DFT results

When the reaction O-H* + HfCp2Cl2 → O-Hf(C5H5)2Cl* + HCl (HfCp2Cl2 = dichlorobis(cyclopentadienyl)hafnium) at a full inhibitor layer of acetic acid (bound by AcOH + OH* → C2H3O2* + H2O; 3.4 per nm²), less one molecule per cell, on amorphous SiO2 surface with an OH density of 4.1 nm⁻² (1.45 nm² supercell, gas pressure 10 Pa) is calculated with transition-state theory on rev-vdW-DF2//r2SCAN+rVV10 (remark: not checked against measurements; an unconfirmed saddle; one patch of a glass that a learned potential made; the slab has a lower form; with estimated vibrations), the Arrhenius activation energy of the reaction from the adsorbed state (250 °C) is 0.92 eV, the log10 of the rate constant of the reaction from the adsorbed state in s⁻¹ (250 °C) is 2.5, the log10 of the reverse rate constant in s⁻¹ (250 °C) is 12.4 and the log10 of the reaction probability per collision (250 °C) is -7.7.

When the reaction O-H* + MoO2Cl2 → O-MoO2Cl* + HCl at a full inhibitor layer of bis(dimethylamino)dimethylsilane (bound by SiMe2(NMe2)2 + H* → SiC4H12N* + C2H7N; 1.8 per nm²) on amorphous Al2O3 surface with an OH density of 7.2 nm⁻² (1.11 nm² supercell, gas pressure 10 Pa) is calculated with transition-state theory on rev-vdW-DF2//r2SCAN+rVV10 (remark: not checked against measurements; one patch of a glass that a learned potential made; the slab has a lower form; with estimated vibrations), the Arrhenius activation energy of the reaction from the adsorbed state (400 °C) is 1.06 eV, the log10 of the rate constant of the reaction from the adsorbed state in s⁻¹ (400 °C) is 5.3, the log10 of the reverse rate constant in s⁻¹ (400 °C) is 8.7 and the log10 of the reaction probability per collision (400 °C) is -3.6.

When the reaction [C4H10O3Si]H* + Ru(EtCp)2 → [C4H10O3Si]Ru(EtCp)* + EtCpH (Ru(EtCp)2 = bis(ethylcyclopentadienyl)ruthenium) at a full inhibitor layer of butyltrihydroxysilane (bound by Si(nBu)(OH)3 + NH2* → SiC4H11O3* + NH3; 3.4 per nm²) on amorphous Si3N4, surface groups: 4.3 NH2/nm² + 4.3 NH/nm² (1.16 nm² supercell, gas pressure 10 Pa) is calculated with transition-state theory on optB88-vdW//r2SCAN+rVV10 (remark: not checked against measurements; its edge-sharing tetrahedra may be unusually reactive; one patch of a glass that a learned potential made; the slab has a lower form; with estimated vibrations), the Arrhenius activation energy of the reaction from the adsorbed state (250 °C) is 2.91 eV, the log10 of the rate constant of the reaction from the adsorbed state in s⁻¹ (250 °C) is -15.1, the log10 of the reverse rate constant in s⁻¹ (250 °C) is 6.3, the Arrhenius activation energy of desorption of the gaseous product (250 °C) is 0.82 eV, the log10 of the rate constant of desorption of the gaseous product in s⁻¹ (250 °C) is 7.9 and the log10 of the reaction probability per collision (250 °C) is -22.5.

We ran transition-state theory on rev-vdW-DF2//r2SCAN+rVV10 on the reaction HfCl4 → HfCl3* + Cl* at a full inhibitor layer of trichloro(propyl)silane (bound by Si(nPr)Cl3 → SiC3H7Cl* + 2 Cl*; 1.3 per nm²), less one molecule per cell, on bare Ru(0001) slab (1.57 nm² supercell, gas pressure 10 Pa) (remark: not checked against measurements; an unconfirmed saddle; the inhibitors move aside, over an unknown barrier; with estimated vibrations) and found that its Arrhenius activation energy of the reaction from the adsorbed state (250 °C) is 0.19 eV, its log10 of the rate constant of the reaction from the adsorbed state in s⁻¹ (250 °C) is 11.3, its log10 of the reverse rate constant in s⁻¹ (250 °C) is 11.3 and its log10 of the forward rate per site in s⁻¹, ignoring the reverse reaction (250 °C) is 4.1.

When the reaction Mo(NMe2)4 → C8H23MoN4* + H* (by C-H scission; Mo(NMe2)4 = tetrakis(dimethylamido)molybdenum) at a full inhibitor layer of acetic acid (bound by AcOH → C2H3O2* + ½ H2; 7.4 per nm²), less one molecule per cell, on bare W(110) slab (1.48 nm² supercell, gas pressure 10 Pa) is calculated with transition-state theory on rev-vdW-DF2//r2SCAN+rVV10 (remark: not checked against measurements; an unconfirmed saddle; the inhibitors move aside, over an unknown barrier; with estimated vibrations), the Arrhenius activation energy of the reaction from the adsorbed state (250 °C) is 2.24 eV, the log10 of the rate constant of the reaction from the adsorbed state in s⁻¹ (250 °C) is -13.0 and the log10 of the reaction probability per collision (250 °C) is -29.1.